Computed values

Q: What does LDA on r²SCAN+rVV10 geometries give for a shorted metal-insulator-metal capacitor with NiAl(110) electrodes and a wurtzite AlN(0001) dielectric (8 cation planes thick, CsCl-type NiAl strained to fit the film, abrupt single-domain model, polarized from bottom to top, with one N moved from the film's outermost layer into the electrode at the bottom interface, one per 42 Å², neutral cell) (remark: not checked against measurements; the electrode is strained by up to 6.0%; an electrode reconstructed)?
A: The energy cost of moving the N atom from the film into the electrode is 3.77 eV.

Q: What does PBEsol with a finer k-mesh on r²SCAN+rVV10 geometries give for a hexagonal wurtzite Al0.67Sc0.33N(0001) slab between the Ir-terminated (001) surfaces of two IrAl electrodes shorted together (8 cation planes thick, ordered alloy with zigzag chains of the rarer cation, CsCl-type IrAl strained to fit the film, abrupt single-domain model, polarized from bottom to top, with one N moved from the film's outermost layer into the electrode at the bottom interface, one per 83 Å², neutral cell) (remark: not checked against measurements; the electrode is strained by up to 5.7%)?
A: The energy cost of moving the N atom from the film into the electrode is 3.17 eV.